First-principles data

TASK gives WVO<sub>4</sub> (I4<sub>1</sub>md, tetragonal) (+3% axial strain along [100] at fixed cross-section) a D(E) averaged from about 0.4 eV below to about 0.4 eV above E<sub>F</sub> of 0.364 states/eV per atom. DFT (LDA) predicts that Ta<sub>2</sub>CoIrGe<sub>2</sub> (Pmc2<sub>1</sub>, orthorhombic) (remark: doubtful: the average over energy may be far from the value at the Fermi level itself, and can even change the other way) has a D(E) averaged from about 0.4 eV below to about 0.4 eV above E<sub>F</sub> of 0.461 states/eV per atom. DFT (r2SCAN) gives PdAgZnAl (F-43m, cubic) a D(E) averaged from about 0.4 eV below to about 0.4 eV above E<sub>F</sub> of 0.264 states/eV per atom. MVS predicts that La<sub>8</sub>Pt<sub>2</sub>Se<sub>2</sub>TeS<sub>3</sub> (C2/m, monoclinic) has a D(E) averaged from about 0.4 eV below to about 0.4 eV above E<sub>F</sub> of 0.641 states/eV per atom. SOGGA predicts that CoPt4Fe3 (I4/mmm) (remark: not the ground state; doubtful: the cells may be in different spin or electronic states, so their differences needn't come from the stated change) has a D(E) averaged from about 0.4 eV below to about 0.4 eV above E<sub>F</sub> of 1.111 states/eV per atom, a spin polarization ratio near the Fermi energy of -12.28 % and a largest local magnetic moment (spin contribution) of 2.952 Bohr magnetons. r2SCAN+D3(BJ)-ATM predicts that Ca<sub>2</sub>Sc<sub>3</sub>Se<sub>6</sub> (C2/m, monoclinic) (lattice parameters set to Ca<sub>2</sub>Sc<sub>3</sub>S<sub>6</sub> values) has a D(E) averaged from about 0.4 eV below to about 0.4 eV above E<sub>F</sub> of 0.259 states/eV per atom. hybrid DFT (HSE06) predicts that Ir<sub>2</sub>Rh<sub>4</sub>Al<sub>3</sub>Sn<sub>3</sub> (Pmmm, orthorhombic) has a D(E) averaged from about 0.4 eV below to about 0.4 eV above E<sub>F</sub> of 0.260 states/eV per atom. DFT (r2SCAN) gives SrRuO3 (Pnma) a D(E) averaged from about 0.4 eV below to about 0.4 eV above E<sub>F</sub> of 0.836 states/eV per atom. r2SCAN+rVV10 predicts that Zn7CuO8 (P4/mmm) has a D(E) averaged from about 0.4 eV below to about 0.4 eV above E<sub>F</sub> of 0.070 states/eV per atom, a spin polarization ratio near the Fermi energy of -79.94 % and a largest local magnetic moment (spin contribution) of 0.647 Bohr magnetons. hybrid DFT (HSE06) predicts that La3YAu4Pb4 (C2/m) has a D(E) averaged from about 0.4 eV below to about 0.4 eV above E<sub>F</sub> of 0.282 states/eV per atom. vdW-DF-C09 gives TiW<sub>2</sub>Mo<sub>4</sub>Al (R3m, rhombohedral) a D(E) averaged from about 0.4 eV below to about 0.4 eV above E<sub>F</sub> of 0.841 states/eV per atom. AM05 gives In<sub>7</sub>NAs<sub>3</sub>Bi<sub>3</sub> (R3m, rhombohedral) a D(E) averaged from about 0.4 eV below to about 0.4 eV above E<sub>F</sub> of 0.172 states/eV per atom. hybrid DFT (HSE06) predicts that ordered Sc<sub>2</sub>Te<sub>0.75</sub>Se<sub>0.25</sub> (Amm2, orthorhombic) has a D(E) averaged from about 0.4 eV below to about 0.4 eV above E<sub>F</sub> of 0.649 states/eV per atom. HSE06+D3(BJ) predicts that C<sub>8</sub>H<sub>6</sub>N<sub>2</sub>O<sub>2</sub>Te<sub>4</sub> (P-1, triclinic) ((010)-plane biaxial strain: -1.5%) has a D(E) averaged from about 0.4 eV below to about 0.4 eV above E<sub>F</sub> of 0.068 states/eV per atom. vdW-DF-cx predicts that Sc<sub>4</sub>Ir<sub>3</sub>RhPt<sub>4</sub>Zn<sub>4</sub> (P-43m, cubic) has a D(E) averaged from about 0.4 eV below to about 0.4 eV above E<sub>F</sub> of 0.386 states/eV per atom. r2SCAN+rVV10 predicts that Zr4Ni5Pt3Sn4 (P-43m) has a D(E) averaged from about 0.4 eV below to about 0.4 eV above E<sub>F</sub> of 0.547 states/eV per atom.